First-principles data

Crystal  Space group  Theory  Result
NiBe$_{2}$Al$_{4}$  Cmcm  r2SCAN meta-GGA  α²F-weighted log-average phonon energy from r2SCAN 24.5 meV; intrinsic London penetration depth calculated with r²SCAN 44 nm; clean-limit coherence length (r2SCAN) 1166 nm; λ$_{ep}$⟨(ħω)²⟩ with the r²SCAN functional 454 meV²
MgB$_{2}$  I4$_{1}$/amd  r2SCAN meta-GGA  α²F-weighted log-average phonon energy from r2SCAN 55.4 meV; intrinsic London penetration depth calculated with r²SCAN 34 nm; clean-limit coherence length (r2SCAN) 2552 nm; λ$_{ep}$⟨(ħω)²⟩ with the r²SCAN functional 1433 meV²
NiAl$_{2}$  Fm$\bar{3}$m  r2SCAN meta-GGA  α²F-weighted log-average phonon energy from r2SCAN 24.0 meV; λ$_{ep}$⟨(ħω)²⟩ with the r²SCAN functional 267 meV²
Ba2La2Sc2HfRu2As2O8  I4/mmm  r2SCAN meta-GGA  α²F-weighted log-average phonon energy from r2SCAN 14.8 meV; intrinsic London penetration depth calculated with r²SCAN 143 nm; clean-limit coherence length (r2SCAN) 75 nm; superconducting gap variation over the Fermi surface (r2SCAN) 17 %; λ$_{ep}$⟨(ħω)²⟩ with the r²SCAN functional 241 meV²
CaZn10In  I41/amd  r2SCAN meta-GGA  α²F-weighted log-average phonon energy from r2SCAN 13.0 meV; λ$_{ep}$⟨(ħω)²⟩ with the r²SCAN functional 75 meV²
Ni2ZrAl  Fm-3m  r2SCAN meta-GGA  α²F-weighted log-average phonon energy from r2SCAN 8.7 meV; intrinsic London penetration depth calculated with r²SCAN 62 nm; clean-limit coherence length (r2SCAN) 37 nm; superconducting gap variation over the Fermi surface (r2SCAN) 43 %; λ$_{ep}$⟨(ħω)²⟩ with the r²SCAN functional 159 meV²
Ti$_{3}$VMoC$_{5}$  R3m  r2SCAN meta-GGA  α²F-weighted log-average phonon energy from r2SCAN 27.8 meV; intrinsic London penetration depth calculated with r²SCAN 70 nm; clean-limit coherence length (r2SCAN) 52 nm; superconducting gap variation over the Fermi surface (r2SCAN) 89 %; λ$_{ep}$⟨(ħω)²⟩ with the r²SCAN functional 1096 meV²
Ti$_{2}$Mo$_{2}$C$_{3}$  R$\bar{3}$m  r2SCAN meta-GGA  α²F-weighted log-average phonon energy from r2SCAN 30.6 meV; intrinsic London penetration depth calculated with r²SCAN 53 nm; clean-limit coherence length (r2SCAN) 61 nm; superconducting gap variation over the Fermi surface (r2SCAN) 43 %; λ$_{ep}$⟨(ħω)²⟩ with the r²SCAN functional 1236 meV²; thermodynamic critical magnetic field at 0 K 80 mT
CaBe$_{2}$Zn$_{9}$  I4$_{1}$/amd  r2SCAN meta-GGA  α²F-weighted log-average phonon energy from r2SCAN 19.6 meV; λ$_{ep}$⟨(ħω)²⟩ with the r²SCAN functional 169 meV²
KLa$_{2}$Sc$_{2}$Ru$_{2}$As$_{2}$O$_{5}$  I4/mmm  r2SCAN meta-GGA  α²F-weighted log-average phonon energy from r2SCAN 18.0 meV; λ$_{ep}$⟨(ħω)²⟩ with the r²SCAN functional 99 meV²
Ti$_{2}$NbAg$_{4}$Au$_{2}$In  P4/mmm  r2SCAN meta-GGA  α²F-weighted log-average phonon energy from r2SCAN 10.7 meV; λ$_{L}$ (clean limit) 57 nm; clean-limit coherence length (r2SCAN) 80 nm; superconducting gap variation over the Fermi surface (r2SCAN) 111 %; λ$_{ep}$⟨(ħω)²⟩ with the r²SCAN functional 237 meV²
TiNb$_{4}$  I4/m  r2SCAN meta-GGA  α²F-weighted log-average phonon energy from r2SCAN 12.8 meV; intrinsic London penetration depth calculated with r²SCAN 55 nm; coherence length ξ of the defect-free superconductor 8 nm; superconducting gap variation over the Fermi surface (r2SCAN) 24 %; λ$_{ep}$⟨(ħω)²⟩ with the r²SCAN functional 414 meV²
CrB-type TaB  -  r2SCAN meta-GGA  α²F-weighted log-average phonon energy from r2SCAN 29.4 meV; λ$_{ep}$⟨(ħω)²⟩ with the r²SCAN functional 449 meV²
Tb$_{2}$Al  Pnma  r2SCAN meta-GGA  α²F-weighted log-average phonon energy from r2SCAN 9.7 meV; intrinsic London penetration depth calculated with r²SCAN 103 nm; clean-limit coherence length (r2SCAN) 186 nm; superconducting gap variation over the Fermi surface (r2SCAN) 50 %; λ$_{ep}$⟨(ħω)²⟩ with the r²SCAN functional 110 meV²
MgW$_{2}$C$_{3}$  P6$_{3}$/mmc  r2SCAN meta-GGA  α²F-weighted log-average phonon energy from r2SCAN 27.5 meV; intrinsic London penetration depth calculated with r²SCAN 66 nm; clean-limit coherence length (r2SCAN) 18 nm; superconducting gap variation over the Fermi surface (r2SCAN) 29 %; λ$_{ep}$⟨(ħω)²⟩ with the r²SCAN functional 1646 meV²
Sc$_{3}$S$_{4}$  Cmmm  r2SCAN meta-GGA  α²F-weighted log-average phonon energy from r2SCAN 26.3 meV; λ$_{ep}$⟨(ħω)²⟩ with the r²SCAN functional 191 meV²
Mo$_{5}$GeB$_{2}$  I4/mcm  r2SCAN meta-GGA  α²F-weighted log-average phonon energy from r2SCAN 20.6 meV; λ$_{L}$ (clean limit) 55 nm; clean-limit coherence length (r2SCAN) 39 nm; superconducting gap variation over the Fermi surface (r2SCAN) 33 %; λ$_{ep}$⟨(ħω)²⟩ with the r²SCAN functional 534 meV²
Li2Y2MgHfZr3N8  P3m1  r2SCAN meta-GGA  α²F-weighted log-average phonon energy from r2SCAN 37.0 meV; intrinsic London penetration depth calculated with r²SCAN 64 nm; clean-limit coherence length (r2SCAN) 1473 nm; λ$_{ep}$⟨(ħω)²⟩ with the r²SCAN functional 753 meV²
ScZrN2  R-3m  r2SCAN meta-GGA  α²F-weighted log-average phonon energy from r2SCAN 39.4 meV; intrinsic London penetration depth calculated with r²SCAN 37 nm; clean-limit coherence length (r2SCAN) 251 nm; superconducting gap variation over the Fermi surface (r2SCAN) 37 %; λ$_{ep}$⟨(ħω)²⟩ with the r²SCAN functional 1088 meV²
Ac$_{3}$ThBi$_{4}$  Pm$\bar{3}$m  r2SCAN meta-GGA  α²F-weighted log-average phonon energy from r2SCAN 8.9 meV; electron–phonon coupling constant times mean square phonon energy 18 meV²
Ti$_{2}$Nb$_{2}$In  P4/nmm  r2SCAN meta-GGA  α²F-weighted log-average phonon energy from r2SCAN 14.2 meV; intrinsic London penetration depth calculated with r²SCAN 59 nm; clean-limit coherence length (r2SCAN) 36 nm; superconducting gap variation over the Fermi surface (r2SCAN) 60 %; λ$_{ep}$⟨(ħω)²⟩ with the r²SCAN functional 280 meV²
Sc$_{5}$MoTcC$_{7}$  Amm2  r2SCAN meta-GGA  α²F-weighted log-average phonon energy from r2SCAN 35.7 meV; λ$_{ep}$⟨(ħω)²⟩ with the r²SCAN functional 665 meV²
TiNb$_{6}$Al  R$\bar{3}$m  r2SCAN meta-GGA  α²F-weighted log-average phonon energy from r2SCAN 15.0 meV; intrinsic London penetration depth calculated with r²SCAN 55 nm; clean-limit coherence length (r2SCAN) 22 nm; superconducting gap variation over the Fermi surface (r2SCAN) 35 %; λ$_{ep}$⟨(ħω)²⟩ with the r²SCAN functional 316 meV²; clean-limit depairing current density 150 MA/cm²
rock-salt ZrN  Fm$\bar{3}$m  r2SCAN meta-GGA  α²F-weighted log-average phonon energy from r2SCAN 29.4 meV; intrinsic London penetration depth calculated with r²SCAN 30 nm; clean-limit coherence length (r2SCAN) 56 nm; superconducting gap variation over the Fermi surface (r2SCAN) 46 %; λ$_{ep}$⟨(ħω)²⟩ with the r²SCAN functional 1221 meV²